Q: What does LAK on r2SCAN geometries give for a Zn atom (bonded to 4 O at 1.94 to 2.10 Å) in amorphous In-Zn-O with In:Zn = 1:1 (quenched, defect-free, sample ID 5) (remark: such values missed their lab check; a learned potential made the glass)?
A: The C_Q(⁶⁷Zn) is 20.1 MHz.

Q: What does HSE06 ΔSCF on r2SCAN+rVV10 geometries give for a C atom (bonded to 2 F and C, and to O of the surface) of intact adsorbed hexafluorobutadiene on bare monoclinic HfO2(001) (coverage 0.95 per nm²) (remark: not checked against measurements; the surface is metastable, as it has a lower form; at best metastable, as a reacted form is lower; a bond of the surface opens; less sure, as electrons probably drifted into a level that the hole pulls down)?
A: The C 1s binding energy shift relative to C bonded to 2 F and C in gas-phase C4F6 is 0.75 eV.